Simulation summary

clean Cu(111) surface, reaction Ru(EtCp)2 → C14H17Ru* + H* (by C-H scission; Ru(EtCp)2 = bis(ethylcyclopentadienyl)ruthenium) at a full inhibitor layer of trichloro(propyl)silane (bound by Si(nPr)Cl3 → SiC3H7Cl2* + Cl*; 2.0 per nm²), less one molecule per cell,, lateral cell area 1.48 nm², under 10 Pa of gas
functional: transition-state theory on rev-vdW-DF2//r2SCAN+rVV10
remark: not checked against measurements; an unconfirmed saddle; the inhibitors move aside, over an unknown barrier; with estimated vibrations
Arrhenius activation energy of the reaction from the adsorbed state at 250 °C: 1.14 eV
lg(k/s⁻¹) for the reaction starting from the adsorbed state, 250 °C: 2.9
decadic logarithm of the reverse reaction rate constant, k in s⁻¹, at 250 °C: 4.8
log10 of the reaction probability per surface collision at 250 °C: -6.1

clean Mo(110) surface, reaction C5H7N2* + H2 → IMe + H* at a full inhibitor layer of 1,3-dimethylimidazol-2-ylidene (bound by IMe → C5H7N2* + ½ H2; 2.6 per nm²), lateral cell area 1.54 nm², under 10 Pa of gas
functional: transition-state theory on optB88-vdW//r2SCAN+rVV10
remark: r2SCAN+rVV10 missed its lab check on layers' densities and losses; a lower path may exist; the saddle may be that of another motion
Arrhenius activation energy of the reaction from the adsorbed state at 250 °C: 0.79 eV
lg(k/s⁻¹) for the reaction starting from the adsorbed state, 250 °C: 3.1
decadic logarithm of the reverse reaction rate constant, k in s⁻¹, at 250 °C: -0.4
log10 of the reaction probability per surface collision at 250 °C: -14.7

amorphous HfO2 film surface with an areal OH density of 6.7/nm², reaction O-H* + Hf(MeCp)2Me2 → O-Hf(MeCp)2Me* + CH4 (Hf(MeCp)2Me2 = dimethylbis(methylcyclopentadienyl)hafnium) at a full inhibitor layer of (dimethylamino)trimethylsilane (bound by SiMe3(NMe2) + H* → SiC3H9* + C2H7N; 2.5 per nm²), lateral cell area 1.19 nm², under 10 Pa of gas
functional: transition-state theory on ωB97M-V//r2SCAN+rVV10
remark: not checked against measurements; a surface atom is drawn up, over an unknown barrier; an unconfirmed saddle; one patch of a glass that a learned potential made; with estimated vibrations
Arrhenius activation energy of the reaction from the adsorbed state at 250 °C: 2.51 eV
lg(k/s⁻¹) for the reaction starting from the adsorbed state, 250 °C: -12.8
decadic logarithm of the reverse reaction rate constant, k in s⁻¹, at 250 °C: -16.6
log10 of the reaction probability per surface collision at 250 °C: -23.7

bare TiN(100), reaction [C2H5O]* + Hf(NMe2)4 → NMe2* + [C2H5O]Hf(NMe2)3 (Hf(NMe2)4 = tetrakis(dimethylamido)hafnium) at a full inhibitor layer of ethanol (bound by EtOH → C2H5O* + ½ H2; 6.7 per nm²), less one molecule per cell,, 1.78 nm² cell, gas at 10 Pa
functional: transition-state theory on rev-vdW-DF2//r2SCAN+rVV10
remark: not checked against measurements; with estimated vibrations
Arrhenius activation energy of the reaction from the adsorbed state at 250 °C: 2.68 eV
lg(k/s⁻¹) for the reaction starting from the adsorbed state, 250 °C: -18.0
log10 of the reaction probability per surface collision at 250 °C: -32.6

amorphous SiO2 functionalized with 4.1 Si-CH3 groups per square nanometer, reaction SiMe3(NMe2) → SiMe3* + NMe2* (opening one of the surface's Si-O bonds; SiMe3(NMe2) = (dimethylamino)trimethylsilane), lateral cell area 1.45 nm², under 10 Pa of gas
functional: transition-state theory on r2SCAN+rVV10
remark: this method missed its lab check on sticking probabilities; a higher saddle may lie on the way; an unconfirmed saddle; may include the release of crowding strain; one patch of a glass that a learned potential made; the slab may have a lower form; with estimated vibrations
Arrhenius activation energy of the reaction from the adsorbed state at 250 °C: 1.58 eV
log10 of the prefactor of the reaction from the adsorbed state in s⁻¹ at 250 °C: 10.9
lg(k/s⁻¹) for the reaction starting from the adsorbed state, 250 °C: -4.3
decadic logarithm of the reverse reaction rate constant, k in s⁻¹, at 250 °C: 12.2
log10 of the forward rate per site in s⁻¹ at 250 °C, ignoring the reverse reaction: -12.4

amorphous Ta2O5 film surface with an areal OH density of 4.7/nm², reaction Ru(tmm)(CO)3 → Ru(tmm)(CO)2* + CO (Ru(tmm)(CO)3 = tricarbonyl(trimethylenemethane)ruthenium) at a full inhibitor layer of acetylacetone (enol) (bound by Hacac + OH* → C5H7O2* + H2O; 3.1 per nm²), lateral cell area 1.27 nm², under 10 Pa of gas
functional: transition-state theory on optB88-vdW//r2SCAN+rVV10
remark: not checked against measurements; an unconfirmed saddle; one patch of a glass that a learned potential made; the slab has a lower form; with estimated vibrations
Arrhenius activation energy of the reaction from the adsorbed state at 250 °C: 1.89 eV
lg(k/s⁻¹) for the reaction starting from the adsorbed state, 250 °C: -5.4
decadic logarithm of the reverse reaction rate constant, k in s⁻¹, at 250 °C: 8.7
log10 of the reaction probability per surface collision at 250 °C: -15.5

a-Si3N4 with 4.3 NH2/nm² and 4.3 NH/nm², reaction N-H* + HfCl4 → N-HfCl3* + HCl at a full inhibitor layer of butanoic acid (bound by nPrCOOH + NH2* → C4H7O2* + NH3; 4.3 per nm²), lateral cell area 1.16 nm², under 10 Pa of gas
functional: transition-state theory on ωB97M-V//r2SCAN+rVV10
remark: not checked against measurements; from a constrained structure, not a true saddle; its edge-sharing tetrahedra may be unusually reactive; one patch of a glass that a learned potential made; the slab has a lower form; the true top may be higher; with estimated vibrations
Arrhenius activation energy of the reaction from the adsorbed state at 250 °C: 1.59 eV
lg(k/s⁻¹) for the reaction starting from the adsorbed state, 250 °C: -2.2
log10 of the reaction probability per surface collision at 250 °C: -7.3

bare W(110), reaction Ru(EtCp)2 → C14H17Ru* + H* (by C-H scission; Ru(EtCp)2 = bis(ethylcyclopentadienyl)ruthenium) at a full inhibitor layer of aniline (bound by aniline → C6H6N* + ½ H2; 2.0 per nm²), less one molecule per cell,, 1.48 nm² cell, gas at 10 Pa
functional: transition-state theory on optB88-vdW//r2SCAN+rVV10
remark: not checked against measurements; with estimated vibrations
Arrhenius activation energy of the reaction from the adsorbed state at 250 °C: 0.39 eV
lg(k/s⁻¹) for the reaction starting from the adsorbed state, 250 °C: 9.3
decadic logarithm of the reverse reaction rate constant, k in s⁻¹, at 250 °C: 4.4
log10 of the reaction probability per surface collision at 250 °C: 0.0

clean Pt(111) surface, reaction Ru(tmm)(CO)3 → Ru(tmm)(CO)2* + CO* (Ru(tmm)(CO)3 = tricarbonyl(trimethylenemethane)ruthenium) at a full inhibitor layer of trimethoxy(propyl)silane (bound by Si(nPr)(OMe)3 → SiC6H15O3* + ½ H2; 1.8 per nm²), lateral cell area 1.67 nm², under 10 Pa of gas
functional: transition-state theory on optB88-vdW//r2SCAN+rVV10
remark: not checked against measurements; from a constrained structure, not a true saddle; the inhibitors move aside, over an unknown barrier; the top may be a constrained point on the way into the layer; with estimated vibrations
Arrhenius activation energy of the reaction from the adsorbed state at 250 °C: 0.01 eV
lg(k/s⁻¹) for the reaction starting from the adsorbed state, 250 °C: 11.9
decadic logarithm of the reverse reaction rate constant, k in s⁻¹, at 250 °C: 13.0
log10 of the forward rate per site in s⁻¹ at 250 °C, ignoring the reverse reaction: 2.9

bare Ru(0001), reaction Zr(NMe2)4 → C8H23N4Zr* + H* (by C-H scission; Zr(NMe2)4 = tetrakis(dimethylamido)zirconium), 1.01 nm² cell, gas at 10 Pa
functional: transition-state theory on rev-vdW-DF2//r2SCAN+rVV10
remark: this method missed its lab check on sticking probabilities; crowded by its periodic images
Arrhenius activation energy of the reaction from the adsorbed state at 250 °C: 0.29 eV
lg(k/s⁻¹) for the reaction starting from the adsorbed state, 250 °C: 10.4
decadic logarithm of the reverse reaction rate constant, k in s⁻¹, at 250 °C: 4.8
log10 of the reaction probability per surface collision at 250 °C: 0.0

hydroxylated monoclinic ZrO2(-111), with 4.5 bridging OH per nm², reaction O-H* + HfCl4 → O-HfCl3* + HCl, 1.33 nm² cell, gas at 10 Pa
functional: transition-state theory on r2SCAN+rVV10
remark: this method missed its lab check on sticking probabilities; a higher saddle may lie on the way; an unconfirmed saddle; includes a rearrangement of the surface; the saddle covers only part of the step; the saddle may be that of another motion; with estimated vibrations
Arrhenius activation energy of the reaction from the adsorbed state at 250 °C: 1.11 eV
log10 of the prefactor of the reaction from the adsorbed state in s⁻¹ at 250 °C: 13.2
lg(k/s⁻¹) for the reaction starting from the adsorbed state, 250 °C: 2.5

amorphous Al2O3 film surface with an areal OH density of 7.2/nm², reaction C2F3O2* + H2 → CF3COOH + H* at a full inhibitor layer of CF3COOH (bound by CF3COOH + OH* → C2O2F3* + H2O; 3.6 per nm²), lateral cell area 1.11 nm², under 10 Pa of gas
functional: transition-state theory on HSE06-D3(BJ)//r2SCAN+rVV10
remark: r2SCAN+rVV10 missed its lab check on layers' densities and losses; one patch of a glass that a learned potential made; the slab has a lower form
Arrhenius activation energy of the reaction from the adsorbed state at 250 °C: 1.97 eV
lg(k/s⁻¹) for the reaction starting from the adsorbed state, 250 °C: -7.6
decadic logarithm of the reverse reaction rate constant, k in s⁻¹, at 250 °C: 5.8
Ea for desorption of the gaseous product (Arrhenius, 250 °C): 0.75 eV
250 °C desorption rate constant of the gaseous product, as log10(k/s⁻¹): 9.9
log10 of the reaction probability per surface collision at 250 °C: -20.8

amorphous Si2N2O substrate exposing 1.7 NH2, 3.4 OH and 3.4 NH sites per square nanometer, reaction O-H* + SiH3Cl → O-SiH3* + HCl, lateral cell area 1.18 nm², under 10 Pa of gas
functional: transition-state theory on optB88-vdW//r2SCAN+rVV10
remark: r2SCAN+rVV10 missed its lab check on sticking probabilities; its edge-sharing tetrahedra may be unusually reactive; one patch of a glass that a learned potential made; the slab has a lower form; with estimated vibrations
Arrhenius activation energy of the reaction from the adsorbed state at 250 °C: 0.67 eV
lg(k/s⁻¹) for the reaction starting from the adsorbed state, 250 °C: 5.4
decadic logarithm of the reverse reaction rate constant, k in s⁻¹, at 250 °C: 6.2
log10 of the reaction probability per surface collision at 250 °C: -6.7